Relaxed structures from a DFT study of Mg on In's site at the P core of the 90° Shockley partial in InP (F-43m)

They can include metastable forms and reference structures, such as a clean host or a free molecule. Learned potentials proposed many of the starting structures, and made any amorphous part.

The defect in the dipole's cell (In287MgP288, charge +1, net moment 2 μB), relaxed in r2SCAN:
576
Lattice="20.4103 -20.5032 0.021 22.9027 20.5032 -0.0398 0 0 16.707" pbc="T T T"
P 11.419 -10.672 0.015
P 21.137 -7.262 0.004
P 28.307 -7.258 0.004
In 8.95 -6.398 0.01
In 23.547 -6.396 0.002
In 30.708 -6.412 0.027
P 30.788 -3.858 0.019
P 37.687 -3.923 0
P 8.857 -3.834 0.007
P 23.689 -3.838 -0.001
In 18.926 -2.986 0.001
In 26.098 -2.955 -0.004
P 3.572 -0.444 0.018
P 19.321 -0.447 0.003
In 8.174 0.441 0.035
P 36.881 2.944 -0.006
P 22.066 2.987 -0.006
P 15.009 3.108 -0.01
In 17.39 3.91 0
In 24.492 3.858 -0.008
P 17.443 6.449 0.008
P 24.599 6.415 -0.005
P 31.886 6.354 0.029
In 34.307 7.243 -0.011
In 19.839 7.286 -0.002
In 27.025 7.252 0
P 12.651 9.809 -0.01
P 19.842 9.835 0.004
P 27.052 9.817 -0.009
In 15.046 10.649 0.037
In 22.239 10.693 -0.011
In 29.472 10.666 0.002
P 29.438 13.235 -0.022
P 22.183 13.251 -0.018
In 17.389 14.036 -0.004
In 24.586 14.098 -0.027
In 31.902 3.767 0.141
P 15.002 13.192 0.097
In 14.555 0.6 0.202
In 33.185 -3.025 0.296
P 33.896 -0.575 0.921
In 12.047 0.635 1.427
P 35.994 -0.628 1.711
P 12.746 -3.717 1.942
In 12.67 -6.309 2.034
P 30.124 -0.528 2.014
In 25.38 0.44 1.995
In 40.852 0.447 2.028
P 11.437 3.064 2.004
In 6.754 3.903 2.027
In 13.802 3.971 2.045
In 9.066 7.307 2.034
In 23.224 17.51 2.041
P 22.862 20.06 2.024
P 17.631 -17.506 2.079
In 20.036 -16.648 2.084
P 19.917 -14.095 2.086
P 27.092 -14.06 2.072
In 15.036 -13.259 2.092
In 22.318 -13.238 2.085
P 15.042 -10.678 2.089
P 22.288 -10.684 2.086
P 29.451 -10.664 2.081
In 31.863 -9.878 2.092
In 10.215 -9.784 2.11
In 17.467 -9.822 2.092
In 24.685 -9.819 2.087
P 17.518 -7.254 2.098
P 24.72 -7.268 2.088
P 31.844 -7.348 2.099
P 10.233 -7.191 2.095
In 19.946 -6.404 2.093
In 27.119 -6.417 2.087
P 27.218 -3.869 2.078
P 5.218 -3.832 2.095
P 20.093 -3.843 2.1
In 36.492 -3.132 2.099
In 7.639 -2.962 2.127
In 22.522 -2.968 2.084
In 29.606 -3.013 2.092
In 15.279 -2.943 2.065
P 15.855 -0.444 2.147
P 22.927 -0.427 2.061
In 4.758 0.435 2.108
In 18.247 0.43 2.127
P 4.4 2.978 2.065
P 18.5 2.982 2.091
P 25.713 2.988 2.064
In 35.514 3.739 2.074
In 28.183 3.806 2.072
In 20.902 3.853 2.089
P 35.524 6.337 2.061
P 21.003 6.409 2.088
P 28.247 6.381 2.08
P 13.848 6.495 2.084
In 30.685 7.222 2.126
In 16.257 7.28 2.096
In 23.408 7.275 2.085
P 16.248 9.82 2.117
P 23.435 9.835 2.081
P 30.706 9.81 2.09
In 18.64 10.672 2.094
In 25.847 10.685 2.078
P 18.585 13.221 2.093
P 25.808 13.25 2.066
In 20.97 14.09 2.073
In 28.222 14.105 2.069
P 20.839 16.646 2.052
In 34.218 -6.501 2.229
P 7.222 -0.411 2.216
P 33.082 2.851 2.223
P 34.14 -3.972 2.426
Mg 32.372 0.429 2.692
P 12.184 -0.402 3.847
P 39.559 -0.43 4.042
In 28.858 0.397 4.002
In 37.052 0.426 3.954
In 11.603 -2.909 4.091
P 26.444 -0.438 4.129
In 1.134 0.435 4.14
P 14.911 2.984 4.123
P 36.85 2.976 4.132
P 7.919 3.126 4.143
In 39.282 3.835 4.12
In 10.306 3.977 4.096
P 10.265 6.503 4.122
P 24.438 16.643 4.133
In 19.631 17.535 4.125
P 21.235 -17.519 4.172
In 23.623 -16.649 4.173
P 16.28 -14.104 4.173
P 23.51 -14.101 4.174
In 18.696 -13.248 4.174
In 25.898 -13.239 4.171
P 11.423 -10.685 4.19
P 18.679 -10.687 4.175
P 25.857 -10.694 4.175
In 28.251 -9.854 4.172
In 13.833 -9.776 4.169
In 21.091 -9.83 4.175
P 21.139 -7.272 4.176
P 28.249 -7.321 4.178
P 13.861 -7.186 4.151
In 30.662 -6.569 4.191
In 16.313 -6.373 4.184
In 23.546 -6.402 4.174
In 9.023 -6.282 4.186
P 30.627 -4.057 4.168
P 37.699 -3.895 4.197
P 16.428 -3.807 4.194
P 23.682 -3.848 4.171
P 9.052 -3.667 4.184
In 3.936 -3.006 4.173
In 18.9 -2.97 4.184
In 26.09 -2.98 4.161
P 3.548 -0.458 4.156
P 19.34 -0.436 4.243
In 14.643 0.426 4.203
In 21.781 0.436 4.181
P 29.379 2.928 4.175
P 22.086 2.985 4.169
In 17.315 3.838 4.169
In 24.512 3.849 4.155
P 31.885 6.339 4.236
P 17.406 6.394 4.184
P 24.616 6.414 4.165
In 34.31 7.226 4.154
In 12.666 7.313 4.172
In 19.807 7.252 4.175
In 27.041 7.265 4.163
P 12.645 9.843 4.177
P 19.827 9.807 4.177
P 27.078 9.838 4.161
In 15.055 10.634 4.212
In 22.224 10.675 4.169
In 29.5 10.71 4.169
P 22.173 13.234 4.16
P 29.502 13.297 4.151
In 17.391 14.056 4.186
In 24.574 14.085 4.152
In 8.263 0.619 4.314
In 31.893 3.747 4.282
P 15.024 13.167 4.263
In 32.895 -3.063 4.513
P 32.207 -0.599 5.152
In 10.964 0.633 5.794
P 30.133 -0.64 5.97
P 36.115 -0.494 6.123
In 40.811 0.434 6.131
In 29.57 -3.129 6.248
In 4.658 0.439 6.249
In 25.356 0.455 6.244
P 4.397 2.988 6.24
P 11.431 3.09 6.19
In 28.149 3.833 6.231
In 13.851 3.884 6.234
P 13.837 6.43 6.245
P 35.559 6.396 6.246
In 9.069 7.302 6.221
In 25.846 10.673 6.248
P 25.803 13.237 6.237
In 20.969 14.096 6.243
In 28.216 14.088 6.234
P 20.831 16.655 6.216
In 23.218 17.519 6.217
P 22.853 20.07 6.178
P 17.606 -17.515 6.252
In 20.018 -16.66 6.258
P 19.906 -14.103 6.265
P 27.092 -14.059 6.269
In 15.069 -13.228 6.261
In 22.309 -13.247 6.265
P 15.053 -10.657 6.254
P 22.279 -10.692 6.267
P 29.453 -10.665 6.262
In 31.858 -9.858 6.29
In 10.216 -9.788 6.276
In 17.478 -9.818 6.262
In 24.676 -9.828 6.262
P 17.529 -7.257 6.258
P 24.705 -7.278 6.267
P 31.846 -7.326 6.301
P 10.23 -7.195 6.273
In 19.954 -6.406 6.264
In 27.105 -6.445 6.268
In 12.667 -6.317 6.259
P 5.207 -3.852 6.253
P 27.176 -3.898 6.266
P 20.101 -3.849 6.262
P 12.734 -3.721 6.258
In 7.625 -2.975 6.251
In 22.528 -2.977 6.261
In 36.497 -3.038 6.268
In 15.244 -2.921 6.3
P 7.06 -0.453 6.291
P 22.936 -0.438 6.27
In 18.096 0.436 6.308
P 18.48 2.977 6.259
P 25.695 2.999 6.253
In 20.894 3.841 6.252
In 35.637 3.829 6.268
In 6.759 3.905 6.262
P 21 6.4 6.26
P 28.236 6.4 6.259
In 30.668 7.247 6.296
In 16.238 7.261 6.274
In 23.407 7.263 6.25
P 16.241 9.805 6.298
P 23.433 9.825 6.254
P 30.7 9.826 6.265
In 18.637 10.655 6.265
P 18.591 13.204 6.263
In 34.238 -6.513 6.368
P 15.616 -0.376 6.408
P 33.225 2.929 6.423
P 34.184 -3.978 6.48
In 33.814 0.434 6.827
P 10.534 -0.47 8.061
In 29.124 0.42 8.19
In 37.356 0.402 8.154
P 21.232 -17.522 8.345
In 25.898 -13.199 8.348
In 13.84 -9.807 8.349
In 28.279 -9.806 8.349
P 13.889 -7.229 8.328
P 37.69 -3.924 8.346
P 16.475 -3.842 8.347
In 3.962 -2.994 8.347
In 11.279 -2.951 8.26
In 26.097 -2.957 8.348
P 39.75 -0.452 8.268
P 26.626 -0.431 8.269
In 1.125 0.428 8.326
In 21.744 0.439 8.336
P 36.884 2.935 8.34
P 7.942 2.997 8.322
P 22.067 2.986 8.346
P 29.392 2.965 8.312
P 15.009 3.108 8.344
In 10.287 3.946 8.294
In 24.493 3.858 8.339
In 39.292 3.85 8.317
P 24.598 6.414 8.347
P 10.258 6.475 8.305
In 34.307 7.235 8.338
In 12.666 7.275 8.332
In 19.838 7.286 8.35
In 27.024 7.25 8.348
P 12.652 9.808 8.342
P 27.052 9.816 8.343
In 22.238 10.693 8.341
P 29.438 13.234 8.332
P 22.182 13.251 8.333
In 17.391 14.035 8.347
In 24.586 14.098 8.326
P 24.457 16.658 8.304
In 19.635 17.495 8.314
In 23.621 -16.653 8.351
P 16.281 -14.092 8.355
P 23.518 -14.098 8.352
In 18.698 -13.239 8.355
P 11.418 -10.679 8.37
P 18.676 -10.678 8.356
P 25.879 -10.654 8.351
In 21.089 -9.822 8.355
P 21.136 -7.263 8.358
P 28.305 -7.258 8.357
In 8.949 -6.399 8.364
In 16.332 -6.401 8.35
In 23.546 -6.397 8.356
In 30.707 -6.421 8.38
P 30.783 -3.861 8.368
P 8.857 -3.834 8.361
P 23.688 -3.838 8.355
In 18.926 -2.987 8.355
P 3.572 -0.444 8.37
P 19.323 -0.448 8.356
In 8.174 0.44 8.388
In 17.39 3.91 8.353
P 17.443 6.449 8.361
P 31.884 6.35 8.386
P 19.842 9.835 8.356
In 15.048 10.642 8.388
In 29.472 10.665 8.354
P 15.006 13.185 8.443
In 31.873 3.766 8.452
In 33.19 -3.082 8.64
In 14.555 0.6 8.555
P 33.941 -0.615 9.268
In 12.048 0.635 9.78
P 36.018 -0.629 10.093
P 12.745 -3.719 10.295
In 25.377 0.444 10.349
P 17.634 -17.507 10.433
In 20.039 -16.647 10.437
P 19.917 -14.094 10.439
P 27.092 -14.06 10.425
In 15.027 -13.273 10.446
In 22.319 -13.236 10.438
P 15.036 -10.69 10.442
P 22.289 -10.682 10.439
P 29.451 -10.665 10.435
In 31.864 -9.883 10.445
In 17.462 -9.828 10.446
In 24.687 -9.816 10.441
P 24.723 -7.264 10.442
P 10.232 -7.194 10.449
In 19.943 -6.406 10.447
In 27.122 -6.412 10.441
In 12.669 -6.311 10.387
P 27.226 -3.858 10.433
P 5.217 -3.832 10.447
In 22.52 -2.969 10.439
In 15.278 -2.944 10.418
P 30.044 -0.495 10.368
P 22.927 -0.427 10.417
In 40.861 0.448 10.375
P 4.4 2.978 10.418
P 18.5 2.983 10.444
P 25.707 2.99 10.418
P 11.438 3.064 10.358
In 35.542 3.709 10.428
In 28.17 3.813 10.425
In 6.754 3.903 10.381
In 20.903 3.853 10.441
In 13.802 3.971 10.398
P 35.509 6.31 10.416
P 21.003 6.41 10.441
P 28.242 6.383 10.433
P 13.848 6.494 10.438
In 9.066 7.306 10.388
In 16.257 7.279 10.45
In 23.407 7.275 10.437
P 23.434 9.835 10.433
P 30.704 9.809 10.444
In 18.641 10.671 10.447
In 25.846 10.684 10.431
P 18.586 13.221 10.445
P 25.807 13.249 10.419
In 20.972 14.088 10.425
In 28.221 14.104 10.421
P 20.84 16.645 10.404
In 23.226 17.509 10.393
P 22.868 20.059 10.376
In 10.214 -9.787 10.463
P 31.847 -7.352 10.451
P 17.515 -7.259 10.452
P 20.092 -3.845 10.454
In 36.514 -3.142 10.455
In 7.639 -2.962 10.481
In 29.626 -3.034 10.453
P 15.855 -0.444 10.499
In 4.758 0.435 10.461
In 18.247 0.43 10.479
In 30.678 7.223 10.48
P 16.249 9.819 10.471
In 34.228 -6.527 10.58
P 7.222 -0.411 10.569
P 33.032 2.88 10.6
P 34.164 -3.994 10.768
In 32.352 0.409 11.014
P 12.185 -0.402 12.2
In 37.093 0.426 12.336
In 11.603 -2.908 12.444
P 39.583 -0.434 12.395
In 28.83 0.421 12.408
In 10.306 3.977 12.45
P 21.236 -17.519 12.526
In 23.624 -16.649 12.526
P 16.279 -14.104 12.528
P 23.51 -14.1 12.528
In 18.697 -13.247 12.527
In 25.899 -13.238 12.524
P 11.421 -10.691 12.543
P 18.679 -10.687 12.528
P 25.858 -10.693 12.529
In 28.251 -9.854 12.526
In 13.832 -9.78 12.522
In 21.091 -9.83 12.529
P 21.14 -7.272 12.53
P 28.25 -7.319 12.532
P 13.86 -7.19 12.504
In 30.664 -6.58 12.546
In 16.312 -6.375 12.537
In 23.547 -6.401 12.529
In 9.023 -6.281 12.538
P 30.64 -4.062 12.527
P 16.427 -3.808 12.548
P 23.685 -3.846 12.525
P 9.051 -3.667 12.537
In 3.937 -3.007 12.527
In 18.898 -2.971 12.537
In 26.093 -2.982 12.521
P 3.549 -0.458 12.51
P 26.435 -0.436 12.489
In 1.137 0.435 12.493
In 21.778 0.437 12.535
P 29.358 2.943 12.539
P 14.911 2.985 12.476
P 22.084 2.986 12.523
P 36.857 2.97 12.495
P 7.919 3.126 12.497
In 17.316 3.839 12.523
In 39.291 3.837 12.475
In 24.509 3.852 12.512
P 17.406 6.395 12.538
P 24.614 6.416 12.519
P 10.266 6.503 12.476
In 34.309 7.221 12.513
In 12.666 7.311 12.525
In 19.807 7.252 12.529
In 27.038 7.265 12.521
P 12.646 9.842 12.532
P 19.827 9.807 12.531
P 27.076 9.838 12.515
In 22.224 10.675 12.523
In 29.498 10.711 12.523
P 22.173 13.233 12.514
P 29.501 13.298 12.504
In 17.396 14.051 12.541
In 24.574 14.084 12.505
P 24.438 16.643 12.487
In 19.639 17.528 12.481
P 37.706 -3.9 12.558
P 19.338 -0.436 12.596
In 14.643 0.426 12.556
P 31.879 6.342 12.592
In 15.057 10.63 12.568
P 15.028 13.163 12.623
In 8.263 0.619 12.668
In 31.859 3.758 12.694
In 32.927 -3.115 12.852
P 32.251 -0.63 13.49
In 10.963 0.633 14.147
P 30.174 -0.625 14.321
P 36.129 -0.497 14.474
In 40.822 0.436 14.491
P 11.431 3.09 14.544
P 22.859 20.07 14.533
P 17.608 -17.515 14.608
In 20.02 -16.658 14.612
P 19.908 -14.102 14.618
P 27.092 -14.059 14.622
In 15.069 -13.228 14.618
In 22.311 -13.245 14.618
P 15.053 -10.657 14.608
P 22.281 -10.69 14.62
P 29.454 -10.665 14.615
In 31.859 -9.859 14.645
In 10.216 -9.787 14.629
In 17.479 -9.818 14.616
In 24.679 -9.825 14.616
P 17.529 -7.256 14.612
P 24.71 -7.274 14.62
P 10.23 -7.194 14.625
In 19.954 -6.405 14.617
In 27.111 -6.438 14.624
In 12.667 -6.316 14.612
P 5.207 -3.852 14.607
P 27.191 -3.89 14.621
P 20.1 -3.849 14.614
P 12.733 -3.721 14.611
In 29.59 -3.119 14.607
In 7.625 -2.974 14.605
In 22.527 -2.977 14.615
In 36.5 -3.04 14.628
P 7.06 -0.453 14.645
P 22.931 -0.437 14.623
In 4.658 0.439 14.603
In 25.348 0.458 14.608
P 4.397 2.988 14.594
P 18.479 2.977 14.613
P 25.69 3.001 14.611
In 20.893 3.841 14.607
In 28.142 3.836 14.614
In 35.636 3.83 14.63
In 6.759 3.905 14.615
In 13.851 3.884 14.588
P 13.837 6.43 14.599
P 20.999 6.401 14.614
P 28.234 6.402 14.616
P 35.558 6.396 14.603
In 9.069 7.302 14.575
In 16.238 7.261 14.629
In 23.407 7.264 14.606
P 23.433 9.825 14.608
P 30.699 9.83 14.617
In 18.637 10.654 14.62
In 25.846 10.673 14.603
P 18.592 13.203 14.62
P 25.803 13.238 14.591
In 20.97 14.095 14.599
In 28.216 14.088 14.588
P 20.833 16.653 14.575
In 23.219 17.518 14.572
P 31.847 -7.327 14.657
In 34.238 -6.51 14.726
In 15.243 -2.921 14.653
In 18.095 0.436 14.661
In 30.666 7.252 14.658
P 16.241 9.805 14.656
P 15.615 -0.376 14.762
P 33.222 2.928 14.783
P 34.185 -3.975 14.852
In 33.845 0.442 15.207
P 10.534 -0.47 16.415
In 37.358 0.409 16.512
In 11.279 -2.951 16.613
P 39.752 -0.45 16.622
P 26.629 -0.431 16.617
In 29.139 0.407 16.609
In 10.287 3.946 16.647
P 21.231 -17.521 16.7
In 23.62 -16.652 16.705
P 16.285 -14.089 16.709
P 23.519 -14.098 16.705
In 18.701 -13.237 16.708
In 25.898 -13.199 16.701
P 18.678 -10.676 16.709
P 25.88 -10.654 16.705
In 13.841 -9.803 16.703
In 21.09 -9.821 16.708
In 28.28 -9.805 16.702
P 13.89 -7.226 16.681
In 16.333 -6.399 16.703
P 16.475 -3.841 16.7
In 3.963 -2.994 16.701
In 1.125 0.429 16.683
In 21.742 0.44 16.691
P 7.942 2.998 16.676
P 29.41 2.96 16.67
In 39.287 3.853 16.671
P 10.258 6.475 16.658
In 12.666 7.276 16.686
P 24.457 16.659 16.66
In 19.631 17.497 16.671
